Relaxed structures from a DFT study of the reaction OH* + tBuOH → OtBu* + H2O (surface group's replacement) on α-cristobalite SiO2(101) with 4.9 single silanols per nm²

They can include metastable forms, forms that only their symmetry keeps from distorting, and reference structures, such as a clean host or a free molecule. Many lattices were held, and may come from another functional. Learned potentials proposed many of the starting structures, and made any amorphous part.

A slab (4 C, 26 H, 65 O and 32 Si atoms), relaxed in r2SCAN+rVV10 with the first 40 atoms held:
127
Lattice="12.8567 0 0 -2.0524 12.6918 0 0 0 25" pbc="T T F"
H 7.08 2.814 6
H 3.353 5.987 6
H -0.375 9.16 6
H 8.755 12.333 6
H 1.73 0.184 6.474
H 10.859 3.357 6.474
H 7.132 6.53 6.474
H 3.405 9.703 6.474
O 5.86 1.102 7.332
O 2.133 4.275 7.332
O 11.262 7.448 7.332
O 7.535 10.621 7.332
Si 6.589 2.542 7.355
Si 2.862 5.715 7.355
Si -0.866 8.888 7.355
Si 8.264 12.061 7.355
Si 2.254 0.295 7.843
O 9.267 0.518 7.774
Si 11.383 3.467 7.843
O 5.539 3.691 7.774
Si 7.656 6.64 7.843
O 1.812 6.864 7.774
Si 3.929 9.813 7.843
O 10.941 10.037 7.774
O 0 2.816 7.898
O 9.129 5.989 7.898
O 5.402 9.162 7.898
O 1.675 12.335 7.898
Si 5.232 0.017 8.345
O 2.383 1.84 8.29
Si 1.505 3.19 8.345
O 11.512 5.013 8.29
Si 10.634 6.363 8.345
O 7.785 8.186 8.29
Si 6.907 9.536 8.345
O 4.058 11.358 8.29
O 7.806 2.577 8.414
O 4.078 5.75 8.414
O 0.351 8.923 8.414
O 9.481 12.096 8.414
Si 10.773 11.236 8.849
Si 9.11 1.72 8.851
O 10.409 2.678 8.865
Si 5.379 4.894 8.853
O 6.682 5.849 8.864
Si 1.65 8.065 8.856
O 2.953 9.022 8.865
O -0.773 12.184 8.869
O 1.542 3.833 9.822
O 10.677 7.019 9.815
O 6.932 10.19 9.819
O 5.228 0.607 9.85
O 10.494 10.655 10.327
O 8.946 1.15 10.356
O 5.201 4.331 10.358
O 1.464 7.489 10.355
O 0.163 2.116 11.238
O 9.229 5.33 11.195
Si 10.007 6.75 11.25
O 5.47 8.528 11.22
Si 4.609 0.415 11.329
Si 0.893 3.562 11.269
Si 6.275 9.932 11.263
O 1.766 11.704 11.434
O -0.165 4.739 11.603
O 8.971 7.939 11.589
O 5.268 11.142 11.629
O 3.628 1.653 11.656
Si 11.052 10.806 11.838
Si 9.457 1.374 11.879
Si 5.694 4.558 11.886
Si 1.934 7.688 11.894
O -0.345 10.131 11.903
O 10.925 0.76 12.127
O 7.166 3.94 12.123
O 3.417 7.089 12.125
O -1.637 12.362 12.245
O 9.556 2.939 12.258
O 5.815 6.127 12.257
O 2.032 9.243 12.307
O 5.82 0.463 12.412
Si 12.488 1.075 12.371
O 2.049 3.623 12.398
Si 8.714 4.313 12.353
O 11.164 6.758 12.38
Si 4.956 7.491 12.364
O 7.438 9.935 12.386
Si 1.121 10.58 12.422
Si -0.381 5.879 12.738
Si 8.748 9.055 12.744
Si 5.095 12.295 12.747
O 8.413 0.595 12.838
Si 3.382 2.791 12.79
O 0.901 6.86 12.828
O 10.029 10.038 12.835
O 4.65 3.795 12.853
O -0.118 1.742 13.838
O 8.946 5.026 13.804
O 5.168 8.201 13.821
O 0.976 11.082 13.938
H 9.852 4.973 14.145
H 0.796 1.707 14.16
O 3.049 2.128 14.228
O -0.745 5.167 14.159
H 6.077 8.18 14.155
O 8.386 8.319 14.153
O 4.861 11.62 14.222
H -0.355 4.301 14.328
H 8.708 7.416 14.27
H 4.861 10.654 14.26
H 1.582 11.714 14.384
H 3.68 1.47 14.595
H 3.426 12.505 14.998
O 4.584 0.11 15.265
H 2.193 10.489 16.536
H 0.305 12.167 16.472
H 2.693 1.201 16.731
C 2.4 12.634 16.715
H 3.86 11.038 16.828
C 2.984 0.187 17.016
H 6.395 0.807 17.105
H 5.064 1.982 17.071
C 2.809 11.213 17.075
C 5.349 0.974 17.38
H 2.798 0.065 18.084
H 2.683 11.044 18.147
H 5.269 0.908 18.468

A slab (4 C, 26 H, 65 O and 32 Si atoms), relaxed in r2SCAN+rVV10 with the first 40 atoms held:
127
Lattice="12.8567 0 0 -2.0524 12.6918 0 0 0 25" pbc="T T F"
H 7.08 2.814 6
H 3.353 5.987 6
H -0.375 9.16 6
H 8.755 12.333 6
H 1.73 0.184 6.474
H 10.859 3.357 6.474
H 7.132 6.53 6.474
H 3.405 9.703 6.474
O 5.86 1.102 7.332
O 2.133 4.275 7.332
O 11.262 7.448 7.332
O 7.535 10.621 7.332
Si 6.589 2.542 7.355
Si 2.862 5.715 7.355
Si -0.866 8.888 7.355
Si 8.264 12.061 7.355
Si 2.254 0.295 7.843
O 9.267 0.518 7.774
Si 11.383 3.467 7.843
O 5.539 3.691 7.774
Si 7.656 6.64 7.843
O 1.812 6.864 7.774
Si 3.929 9.813 7.843
O 10.941 10.037 7.774
O 0 2.816 7.898
O 9.129 5.989 7.898
O 5.402 9.162 7.898
O 1.675 12.335 7.898
Si 5.232 0.017 8.345
O 2.383 1.84 8.29
Si 1.505 3.19 8.345
O 11.512 5.013 8.29
Si 10.634 6.363 8.345
O 7.785 8.186 8.29
Si 6.907 9.536 8.345
O 4.058 11.358 8.29
O 7.806 2.577 8.414
O 4.078 5.75 8.414
O 0.351 8.923 8.414
O 9.481 12.096 8.414
Si 9.112 1.725 8.836
O 10.409 2.684 8.864
Si 5.378 4.89 8.856
O 6.68 5.848 8.866
Si 1.648 8.065 8.852
O 2.956 9.015 8.869
Si 10.776 11.237 8.851
O -0.773 12.188 8.867
O 5.297 0.619 9.843
O 1.549 3.827 9.826
O 10.676 7.011 9.819
O 6.867 10.161 9.844
O 8.956 1.134 10.324
O 1.422 7.481 10.342
O 10.524 10.671 10.342
O 5.195 4.305 10.354
O 0.157 2.095 11.216
O 9.197 5.338 11.191
O 1.802 11.611 11.23
Si 4.639 0.332 11.288
Si 0.908 3.53 11.271
Si 10.006 6.74 11.254
O 5.527 8.476 11.343
Si 6.283 9.91 11.331
O 3.604 1.535 11.603
O -0.142 4.704 11.626
O 8.995 7.942 11.61
Si 9.465 1.38 11.834
O 5.262 11.078 11.79
Si 5.682 4.474 11.892
Si 1.92 7.648 11.872
O -0.306 10.173 11.941
Si 11.083 10.822 11.854
O 3.396 7.017 12.042
O 10.918 0.739 12.111
O 7.169 3.881 12.112
O 9.591 2.945 12.207
Si 8.71 4.293 12.336
O 5.776 6.033 12.304
O 2.045 9.197 12.308
Si 1.205 10.585 12.345
O -1.628 12.376 12.282
O 5.772 0.352 12.448
Si 12.474 1.077 12.364
O 2.073 3.543 12.393
O 11.164 6.714 12.382
Si 4.92 7.399 12.394
O 7.497 9.951 12.397
O 8.387 0.645 12.769
Si 3.383 2.655 12.751
O 4.658 3.65 12.838
Si -0.379 5.846 12.751
O 0.896 6.837 12.831
Si 8.791 9.059 12.767
O 10.078 10.035 12.85
Si 5.104 12.299 12.85
O -0.169 1.782 13.821
O 8.933 4.975 13.802
O 1.304 11.287 13.796
O 4.96 8.009 13.906
H 9.845 4.951 14.132
H 3.311 0.981 14.228
H 0.732 1.729 14.175
O 3.047 1.91 14.162
O -0.743 5.136 14.173
O 8.452 8.341 14.186
H -0.397 4.247 14.315
H 8.73 7.423 14.293
H 5.829 8.195 14.282
H 1.892 10.77 14.422
O 5.036 11.764 14.386
H 7.675 12.421 14.601
H 3.337 9.098 14.761
H 8.038 1.671 14.871
H 3.829 10.529 14.923
O 3.085 9.941 15.162
H 7.336 10.875 15.404
C 7.209 11.959 15.472
H 6.469 1.333 15.631
C 5.733 12.311 15.575
C 7.541 1.12 15.67
H 7.733 12.307 16.366
H 7.924 1.489 16.624
H 5.238 10.535 16.72
C 5.112 11.618 16.777
H 4.044 11.837 16.853
H 5.601 11.973 17.687

A slab (4 C, 26 H, 65 O and 32 Si atoms), relaxed in r2SCAN+rVV10 with the first 40 atoms held:
127
Lattice="12.8567 0 0 -2.0524 12.6918 0 0 0 25" pbc="T T F"
H 7.08 2.814 6
H 3.353 5.987 6
H -0.375 9.16 6
H 8.755 12.333 6
H 1.73 0.184 6.474
H 10.859 3.357 6.474
H 7.132 6.53 6.474
H 3.405 9.703 6.474
O 5.86 1.102 7.332
O 2.133 4.275 7.332
O 11.262 7.448 7.332
O 7.535 10.621 7.332
Si 6.589 2.542 7.355
Si 2.862 5.715 7.355
Si -0.866 8.888 7.355
Si 8.264 12.061 7.355
Si 2.254 0.295 7.843
O 9.267 0.518 7.774
Si 11.383 3.467 7.843
O 5.539 3.691 7.774
Si 7.656 6.64 7.843
O 1.812 6.864 7.774
Si 3.929 9.813 7.843
O 10.941 10.037 7.774
O 0 2.816 7.898
O 9.129 5.989 7.898
O 5.402 9.162 7.898
O 1.675 12.335 7.898
Si 5.232 0.017 8.345
O 2.383 1.84 8.29
Si 1.505 3.19 8.345
O 11.512 5.013 8.29
Si 10.634 6.363 8.345
O 7.785 8.186 8.29
Si 6.907 9.536 8.345
O 4.058 11.358 8.29
O 7.806 2.577 8.414
O 4.078 5.75 8.414
O 0.351 8.923 8.414
O 9.481 12.096 8.414
Si 9.109 1.722 8.848
Si 1.649 8.065 8.849
O 10.409 2.679 8.863
Si 5.378 4.892 8.853
O 6.679 5.849 8.866
O 2.955 9.017 8.869
Si 10.777 11.238 8.852
O -0.773 12.189 8.867
O 5.273 0.627 9.84
O 1.543 3.834 9.822
O 10.677 7.012 9.819
O 6.888 10.169 9.834
O 8.94 1.151 10.345
O 1.436 7.472 10.339
O 10.54 10.67 10.346
O 5.187 4.312 10.35
O 0.133 2.118 11.216
O 9.182 5.35 11.19
Si 9.99 6.752 11.249
Si 4.613 0.373 11.289
Si 0.883 3.553 11.261
O 5.464 8.527 11.302
Si 6.256 9.948 11.303
O 1.742 11.666 11.252
O 3.598 1.597 11.601
O -0.162 4.737 11.602
O 8.979 7.961 11.586
O 5.258 11.15 11.698
Si 9.426 1.389 11.872
Si 5.67 4.512 11.884
Si 1.91 7.665 11.872
Si 11.056 10.841 11.871
O -0.331 10.198 12.017
O 10.892 0.764 12.125
O 7.148 3.912 12.12
O 3.382 7.039 12.098
O 9.561 2.961 12.231
Si 8.692 4.314 12.343
O 5.778 6.081 12.264
O 2.041 9.224 12.268
O -1.659 12.398 12.285
O 5.746 0.383 12.441
Si 12.445 1.104 12.369
O 2.044 3.587 12.39
O 11.14 6.731 12.387
Si 4.917 7.439 12.368
O 7.446 9.941 12.397
Si 1.195 10.604 12.353
Si 3.363 2.716 12.746
Si -0.397 5.865 12.741
O 8.357 0.658 12.817
O 4.629 3.722 12.839
O 0.869 6.871 12.826
Si 8.753 9.064 12.752
O 10.031 10.052 12.846
Si 5.072 12.305 12.84
O -0.174 1.821 13.817
O 8.91 5.027 13.797
O 1.372 11.252 13.828
O 5.027 8.064 13.881
H 0.733 1.771 14.155
O 3.011 1.992 14.163
H 9.809 4.97 14.153
O -0.728 5.142 14.164
H 8.685 7.39 14.237
H 5.919 8.284 14.189
O 8.413 8.314 14.156
H 3.41 1.127 14.322
H -0.423 4.231 14.269
O 5.042 11.741 14.34
H 2.016 10.749 14.381
H 3.746 9.151 14.656
H 4.355 11.145 14.689
O 3.253 9.835 15.154
H 0.991 8.471 15.446
H 2.35 7.333 15.451
C 1.832 8.098 16.037
C 2.779 9.231 16.4
H 4.507 7.948 16.618
H 1.215 10.718 16.56
H 1.436 7.623 16.938
C 2.063 10.346 17.141
C 3.985 8.727 17.179
H 2.748 11.175 17.339
H 4.681 9.546 17.378
H 3.669 8.3 18.134
H 1.684 9.976 18.096

A slab (4 C, 26 H, 65 O and 32 Si atoms), relaxed in r2SCAN+rVV10 with the first 40 atoms held:
127
Lattice="12.8567 0 0 -2.0524 12.6918 0 0 0 25" pbc="T T F"
H 7.08 2.814 6
H 3.353 5.987 6
H -0.375 9.16 6
H 8.755 12.333 6
H 1.73 0.184 6.474
H 10.859 3.357 6.474
H 7.132 6.53 6.474
H 3.405 9.703 6.474
O 5.86 1.102 7.332
O 2.133 4.275 7.332
O 11.262 7.448 7.332
O 7.535 10.621 7.332
Si 6.589 2.542 7.355
Si 2.862 5.715 7.355
Si -0.866 8.888 7.355
Si 8.264 12.061 7.355
Si 2.254 0.295 7.843
O 9.267 0.518 7.774
Si 11.383 3.467 7.843
O 5.539 3.691 7.774
Si 7.656 6.64 7.843
O 1.812 6.864 7.774
Si 3.929 9.813 7.843
O 10.941 10.037 7.774
O 0 2.816 7.898
O 9.129 5.989 7.898
O 5.402 9.162 7.898
O 1.675 12.335 7.898
Si 5.232 0.017 8.345
O 2.383 1.84 8.29
Si 1.505 3.19 8.345
O 11.512 5.013 8.29
Si 10.634 6.363 8.345
O 7.785 8.186 8.29
Si 6.907 9.536 8.345
O 4.058 11.358 8.29
O 7.806 2.577 8.414
O 4.078 5.75 8.414
O 0.351 8.923 8.414
O 9.481 12.096 8.414
Si 10.773 11.236 8.849
Si 9.11 1.721 8.852
O 10.409 2.678 8.865
Si 5.379 4.894 8.854
O 6.682 5.849 8.864
Si 1.65 8.065 8.856
O 2.953 9.022 8.865
O -0.772 12.184 8.869
O 5.23 0.609 9.849
O 1.542 3.832 9.823
O 10.676 7.018 9.816
O 6.932 10.188 9.82
O 10.494 10.656 10.327
O 8.946 1.152 10.357
O 5.202 4.332 10.359
O 1.464 7.488 10.354
O 0.162 2.116 11.24
O 9.226 5.33 11.197
O 5.468 8.529 11.222
Si 4.609 0.416 11.327
Si 0.893 3.562 11.27
Si 10.005 6.749 11.251
Si 6.275 9.931 11.264
O 1.764 11.705 11.425
O -0.163 4.74 11.604
O 8.97 7.939 11.592
O 5.268 11.143 11.627
O 3.628 1.655 11.654
Si 11.051 10.808 11.838
Si 9.456 1.375 11.881
Si 5.694 4.559 11.888
Si 1.934 7.689 11.894
O -0.346 10.133 11.903
O 10.924 0.762 12.13
O 7.165 3.941 12.129
O 3.416 7.09 12.128
O -1.639 12.363 12.246
O 9.555 2.94 12.261
O 5.815 6.128 12.261
O 2.032 9.246 12.302
O 5.817 0.462 12.412
Si 12.486 1.076 12.373
O 2.049 3.622 12.399
Si 8.714 4.314 12.357
O 11.162 6.755 12.381
Si 4.955 7.492 12.366
O 7.437 9.934 12.388
Si 1.122 10.583 12.416
Si -0.381 5.879 12.739
Si 8.748 9.055 12.746
Si 5.093 12.294 12.747
O 8.41 0.596 12.838
Si 3.382 2.79 12.791
O 0.898 6.863 12.828
O 10.028 10.039 12.835
O 4.649 3.796 12.855
O -0.119 1.743 13.84
O 8.949 5.028 13.807
O 5.167 8.203 13.823
O 0.983 11.091 13.931
H 9.857 4.981 14.143
H 0.795 1.708 14.161
O 3.048 2.125 14.228
O -0.745 5.167 14.161
H 6.076 8.184 14.157
O 8.387 8.321 14.156
O 4.859 11.617 14.221
H -0.355 4.301 14.329
H 8.71 7.419 14.274
H 4.855 10.651 14.256
H 1.588 11.727 14.371
H 3.679 1.474 14.604
H 3.429 12.503 15.003
O 4.589 0.107 15.277
H 2.128 10.437 16.412
H 0.283 12.174 16.442
C 2.391 12.562 16.716
H 2.726 1.182 16.784
H 3.804 10.921 16.762
C 2.982 0.147 17.021
C 2.754 11.112 17.002
H 6.408 0.657 17.155
H 5.111 1.868 17.192
C 5.367 0.835 17.44
H 2.605 10.886 18.061
H 0.733 12.672 18.083
H 5.285 0.707 18.522

A slab (4 C, 26 H, 65 O and 32 Si atoms), relaxed in r2SCAN+rVV10 with the first 40 atoms held:
127
Lattice="12.8567 0 0 -2.0524 12.6918 0 0 0 25" pbc="T T F"
H 7.08 2.814 6
H 3.353 5.987 6
H -0.375 9.16 6
H 8.755 12.333 6
H 1.73 0.184 6.474
H 10.859 3.357 6.474
H 7.132 6.53 6.474
H 3.405 9.703 6.474
O 5.86 1.102 7.332
O 2.133 4.275 7.332
O 11.262 7.448 7.332
O 7.535 10.621 7.332
Si 6.589 2.542 7.355
Si 2.862 5.715 7.355
Si -0.866 8.888 7.355
Si 8.264 12.061 7.355
Si 2.254 0.295 7.843
O 9.267 0.518 7.774
Si 11.383 3.467 7.843
O 5.539 3.691 7.774
Si 7.656 6.64 7.843
O 1.812 6.864 7.774
Si 3.929 9.813 7.843
O 10.941 10.037 7.774
O 0 2.816 7.898
O 9.129 5.989 7.898
O 5.402 9.162 7.898
O 1.675 12.335 7.898
Si 5.232 0.017 8.345
O 2.383 1.84 8.29
Si 1.505 3.19 8.345
O 11.512 5.013 8.29
Si 10.634 6.363 8.345
O 7.785 8.186 8.29
Si 6.907 9.536 8.345
O 4.058 11.358 8.29
O 7.806 2.577 8.414
O 4.078 5.75 8.414
O 0.351 8.923 8.414
O 9.481 12.096 8.414
Si 9.098 1.718 8.85
O 10.407 2.667 8.866
Si 5.38 4.893 8.851
O 6.681 5.85 8.865
Si 1.651 8.065 8.857
O 2.955 9.019 8.867
Si 10.781 11.242 8.861
O -0.769 12.191 8.864
O 5.275 0.654 9.821
O 1.552 3.801 9.839
O 10.656 6.998 9.827
O 6.93 10.174 9.825
O 8.824 1.143 10.333
O 5.191 4.324 10.351
O 1.45 7.501 10.36
O 10.595 10.715 10.381
Si 4.584 0.395 11.245
O 0.037 2.142 11.203
O 9.196 5.321 11.234
O 5.459 8.501 11.219
O 1.746 11.667 11.211
Si 0.858 3.536 11.271
Si 9.988 6.737 11.268
Si 6.247 9.916 11.257
O 3.562 1.604 11.555
O -0.137 4.771 11.58
O 8.976 7.95 11.608
O 5.221 11.119 11.589
Si 9.339 1.326 11.856
Si 5.65 4.533 11.891
Si 1.904 7.697 11.905
Si 11.029 10.928 11.932
O 10.805 0.679 11.983
O 3.386 7.111 12.15
O 7.121 3.928 12.153
O -0.347 10.34 12.197
O 9.48 2.886 12.255
O 5.757 6.097 12.283
O 1.997 9.262 12.301
O 5.725 0.414 12.392
Si 12.301 1.163 12.365
O 1.992 3.507 12.435
Si 8.677 4.281 12.376
O 11.148 6.74 12.394
Si 4.935 7.482 12.376
O 7.4 9.928 12.393
Si 1.215 10.669 12.381
O -1.744 12.481 12.375
Si 3.357 2.695 12.737
Si -0.39 5.864 12.749
Si 8.73 9.075 12.749
Si 4.991 12.235 12.742
O 8.312 0.54 12.835
O 4.583 3.744 12.815
O 0.864 6.886 12.845
O 9.984 10.091 12.846
O 12.329 1.995 13.743
O 8.926 4.967 13.835
O 5.172 8.2 13.824
O 1.505 11.406 13.817
H 3.456 0.945 14.094
O -0.726 5.092 14.14
H 2.422 11.336 14.131
O 4.63 11.493 14.15
O 3.216 1.883 14.151
H -0.512 4.145 14.168
H 9.837 4.922 14.163
H 6.077 8.148 14.164
O 8.382 8.349 14.167
H 8.738 7.463 14.309
H 4.968 10.597 14.273
H 0 1.73 14.559
H -0.823 11.714 14.949
H 10.318 12.068 15.254
H 1.82 1.65 15.366
C -1.57 11.885 15.728
O 0.947 1.577 15.794
H -1.654 10.971 16.322
H 0.95 12.637 16.467
C 0.883 0.37 16.608
C 2.248 0.141 17.237
H 11.726 0.887 17.178
C 12.68 0.653 17.657
H 2.554 1.013 17.82
H 0.169 11.965 17.9
H 0.117 1.502 18.278
H 10.483 12.473 18.298

A slab (4 C, 26 H, 65 O and 32 Si atoms), relaxed in r2SCAN+rVV10 with the first 40 atoms held:
127
Lattice="12.8567 0 0 -2.0524 12.6918 0 0 0 25" pbc="T T F"
H 7.08 2.814 6
H 3.353 5.987 6
H -0.375 9.16 6
H 8.755 12.333 6
H 1.73 0.184 6.474
H 10.859 3.357 6.474
H 7.132 6.53 6.474
H 3.405 9.703 6.474
O 5.86 1.102 7.332
O 2.133 4.275 7.332
O 11.262 7.448 7.332
O 7.535 10.621 7.332
Si 6.589 2.542 7.355
Si 2.862 5.715 7.355
Si -0.866 8.888 7.355
Si 8.264 12.061 7.355
Si 2.254 0.294 7.843
O 9.266 0.518 7.774
Si 11.383 3.467 7.843
O 5.539 3.691 7.774
Si 7.656 6.64 7.843
O 1.812 6.864 7.774
Si 3.929 9.813 7.843
O 10.942 10.037 7.774
O 0 2.816 7.898
O 9.129 5.989 7.898
O 5.402 9.162 7.898
O 1.675 12.335 7.898
Si 5.232 0.017 8.345
O 2.383 1.84 8.29
Si 1.505 3.19 8.345
O 11.512 5.013 8.29
Si 10.634 6.363 8.345
O 7.785 8.186 8.29
Si 6.907 9.536 8.345
O 4.058 11.358 8.29
O 7.806 2.577 8.414
O 4.078 5.75 8.414
O 0.351 8.923 8.414
O 9.48 12.096 8.414
Si 5.382 4.895 8.848
Si 9.102 1.718 8.853
O 10.409 2.669 8.867
O 6.681 5.853 8.864
Si 1.652 8.065 8.852
O 2.953 9.023 8.867
Si 10.778 11.238 8.851
O -0.773 12.19 8.87
O 5.216 0.655 9.832
O 1.546 3.8 9.839
O 10.672 7.007 9.823
O 6.949 10.188 9.818
O 8.865 1.15 10.346
O 5.214 4.322 10.344
O 1.464 7.481 10.348
O 10.567 10.647 10.341
O 9.262 5.298 11.225
O 5.459 8.527 11.194
Si 6.265 9.931 11.249
Si 4.583 0.437 11.301
O 0.067 2.156 11.264
Si 0.889 3.554 11.292
Si 10.015 6.732 11.265
O 1.737 11.708 11.298
O -0.122 4.78 11.601
O 8.974 7.92 11.607
O 5.252 11.138 11.586
O 3.585 1.64 11.696
Si 9.385 1.322 11.871
Si 5.703 4.563 11.869
Si 1.951 7.686 11.88
Si 11.044 10.842 11.874
O 10.854 0.678 12.016
O 7.168 3.935 12.125
O 3.427 7.085 12.121
O -0.339 10.215 12.099
O 5.842 6.135 12.222
O 2.061 9.258 12.245
O 9.527 2.88 12.283
Si 4.971 7.487 12.344
O -1.679 12.402 12.265
O 5.773 0.43 12.394
Si 12.378 1.087 12.359
O 2.024 3.567 12.44
Si 8.72 4.276 12.372
O 11.176 6.765 12.393
O 7.418 9.916 12.386
Si 1.197 10.613 12.359
Si -0.358 5.899 12.747
Si 8.736 9.049 12.744
O 8.359 0.535 12.847
Si 3.401 2.794 12.839
O 4.634 3.837 12.819
O 0.907 6.907 12.84
O 10.005 10.052 12.834
Si 5.026 12.243 12.75
O 12.546 1.725 13.839
O 8.955 4.982 13.826
O 5.192 8.191 13.801
O 1.321 11.227 13.876
H 6.095 8.141 14.149
H 9.861 4.93 14.165
O -0.705 5.176 14.167
O 8.394 8.33 14.167
H 4.968 10.58 14.249
H 2.217 11.443 14.175
O 4.676 11.496 14.155
O 3.363 2.227 14.338
H -0.296 4.318 14.331
H 8.725 7.432 14.291
H 0.326 1.216 14.393
H 0.045 12.303 14.634
H 2.688 1.596 14.656
O 1.612 0.31 15.12
H -1.075 10.495 15.806
H 10.339 11.526 15.855
C -1.582 11.286 16.367
C -0.698 12.52 16.474
H 1.144 11.39 16.607
H 12.561 1.212 16.674
H 3.334 0.393 17.129
C 0.636 12.203 17.133
C 0.644 0.97 17.178
H 1.276 1.862 17.19
H 11.036 10.895 17.36
H 0.416 0.694 18.209
H 0.483 11.889 18.169

A slab (4 C, 24 H, 64 O and 32 Si atoms), relaxed in r2SCAN+rVV10 with the first 40 atoms held:
124
Lattice="12.8567 0 0 -2.0524 12.6918 0 0 0 25" pbc="T T F"
H 7.08 2.814 6
H 3.353 5.987 6
H -0.375 9.16 6
H 8.755 12.333 6
H 1.73 0.184 6.474
H 10.859 3.357 6.474
H 7.132 6.53 6.474
H 3.405 9.703 6.474
O 5.86 1.102 7.332
O 2.133 4.275 7.332
O 11.262 7.448 7.332
O 7.535 10.621 7.332
Si 6.589 2.542 7.355
Si 2.862 5.715 7.355
Si -0.866 8.888 7.355
Si 8.264 12.061 7.355
Si 2.254 0.295 7.843
O 9.267 0.518 7.774
Si 11.383 3.467 7.843
O 5.539 3.691 7.774
Si 7.656 6.64 7.843
O 1.812 6.864 7.774
Si 3.929 9.813 7.843
O 10.941 10.037 7.774
O 0 2.816 7.898
O 9.129 5.989 7.898
O 5.402 9.162 7.898
O 1.675 12.335 7.898
Si 5.232 0.017 8.345
O 2.383 1.84 8.29
Si 1.505 3.19 8.345
O 11.512 5.013 8.29
Si 10.634 6.363 8.345
O 7.785 8.186 8.29
Si 6.907 9.536 8.345
O 4.058 11.358 8.29
O 7.806 2.577 8.414
O 4.078 5.75 8.414
O 0.351 8.923 8.414
O 9.481 12.096 8.414
Si 10.775 11.238 8.848
Si 9.109 1.72 8.853
O 10.409 2.678 8.864
Si 5.379 4.893 8.855
O 6.681 5.848 8.865
Si 1.65 8.066 8.855
O 2.955 9.02 8.867
O -0.772 12.187 8.868
O 5.254 0.608 9.848
O 1.534 3.837 9.821
O 10.673 7.013 9.818
O 6.93 10.175 9.824
O 10.514 10.665 10.333
O 8.939 1.156 10.356
O 5.188 4.33 10.36
O 1.447 7.505 10.359
O 0.141 2.117 11.228
O 9.203 5.334 11.198
Si 9.99 6.75 11.249
O 5.46 8.519 11.234
Si 4.622 0.384 11.316
Si 0.878 3.56 11.262
Si 6.259 9.932 11.266
O 1.753 11.678 11.35
O 3.617 1.616 11.619
O -0.175 4.738 11.605
O 8.964 7.947 11.584
O 5.256 11.149 11.604
Si 9.422 1.378 11.888
Si 5.667 4.542 11.895
Si 1.913 7.687 11.9
Si 11.039 10.83 11.853
O -0.352 10.174 11.974
O 10.896 0.77 12.139
O 7.142 3.937 12.133
O 3.394 7.09 12.123
O 9.534 2.946 12.266
O 5.776 6.109 12.281
O -1.665 12.383 12.275
O 5.786 0.405 12.438
Si 12.453 1.097 12.375
O 2.043 3.608 12.382
Si 8.69 4.317 12.359
O 11.146 6.752 12.383
Si 4.934 7.484 12.373
O 2 9.237 12.351
O 7.421 9.928 12.391
Si 1.145 10.612 12.408
Si -0.402 5.871 12.741
Si 8.734 9.055 12.745
O 8.37 0.608 12.831
Si 3.363 2.745 12.751
O 4.623 3.753 12.85
O 0.876 6.859 12.833
O 10.009 10.05 12.832
Si 5.082 12.259 12.781
O -0.149 1.791 13.831
O 8.918 5.042 13.805
O 5.117 8.191 13.833
O 1.219 11.326 13.86
H 0.775 1.797 14.127
O 2.993 2.027 14.168
H 9.821 4.988 14.154
O -0.764 5.159 14.162
H 8.683 7.388 14.237
H 6.018 8.206 14.185
O 8.407 8.311 14.156
H 4.81 10.589 14.228
O 4.98 11.539 14.225
H 3.362 1.147 14.318
H -0.411 4.274 14.315
H 0.052 8.907 14.46
H -1.097 10.223 14.791
H 2.554 9.267 14.974
C -0.172 9.746 15.126
C 0.977 10.742 15.182
C 2.263 10.077 15.649
H 3.07 10.81 15.695
H -0.271 12.429 15.702
H -0.347 9.336 16.124
C 0.619 11.916 16.078
H 1.45 12.625 16.136
H 2.123 9.652 16.647
H 0.411 11.568 17.093
